Calculated properties

Crystal, Space group, Functional, Result
orthorhombic CaNiS₃U, "Cmcm, orthorhombic", r2SCAN meta-GGA, magnitude of e²qQ/h at the Ni site 6.77 MHz; highest pure quadrupole resonance frequency of nickel 3.38 MHz
cubic AlCr₆P, "Pm-3, cubic", r2SCAN meta-GGA, theoretical energy band gap 0.00 eV
cubic IrLiSnZr, "F-43m, cubic", r2SCAN meta-GGA, electron density-of-states effective mass 3.4 mₑ; NC (300 K) 1.6e+20 cm⁻³; gap to the next-higher conduction band 0.00 eV; hole effective mass mh* 0.76 mₑ; DOS effective mass m*_DOS (holes) 3.2 mₑ; Nv at 300 K 1.4e+20 cm⁻³
monoclinic Co₃MgNb₂Sb₃, "Cc, monoclinic", r2SCAN meta-GGA, E_above_hull 0.0 meV/atom; cohesive energy per atom 4.45 eV per atom; ρ_calc 7.95 g/cm³; DFT+SOC formation energy -0.404 eV per atom
cubic Co₆InZr₁₂, "Im-3, cubic", r2SCAN meta-GGA, reflectance at 450 nm 57 %; reflectance at 550 nm 53 %; reflectance at 633 nm 54 %; reflectance at 650 nm 54 %
tetragonal AgAuTe₂, "P4/mmm, tetragonal", HSE06 hybrid DFT, theoretical band gap with SOC 0.00 eV
tetragonal Mo₂PdTi₃, "P4/mmm, tetragonal", r2SCAN meta-GGA, nearest-neighbour Ti–Mo distance 2.68 Å; nearest-neighbour Ti–Pd distance 2.77 Å
hexagonal Ag₃BaCd₂, "P6/mmm, hexagonal", r2SCAN meta-GGA, average Bader charge of Ba 1.24 e; average Bader charge of Ag -0.38 e; average Bader charge of Cd -0.05 e
Cu4PtO5, P2/m, r2SCAN+U, average volume per atom 11.3 Å3/atom
monoclinic MoNi₄V, "C2/m, monoclinic", r2SCAN meta-GGA, elastic stiffness constant C11 397 GPa; elastic stiffness constant C12 199 GPa; elastic stiffness constant C13 143 GPa; elastic stiffness constant C22 334 GPa; elastic stiffness constant C23 215 GPa; elastic stiffness constant C33 365 GPa
C14 Laves phase Fe₂Ta, -, r2SCAN meta-GGA, average volume per atom 13.5 Å3/atom
tetragonal Ga₆MgY, "P4/mmm, tetragonal", r2SCAN meta-GGA, incompressibility 67 GPa